First-principles data

methylated silica glass (SiCOH) with three Si atoms for every two methyl groups (simulation cell Si27C18O45H54), one Kr atom, transition-state structure in one cell's limiting constriction, whose centre lies 2.53 Å from the nearest atom of the undistorted network, shortest contact 2.77 Å from guest Kr to host H by r2SCAN+rVV10 (remark: the glass is a bond-switching model) => Bader charge on Kr 0.01 e, largest shift in position of a host atom 0.86 angstrom, deformation energy of the glass 0.18 eV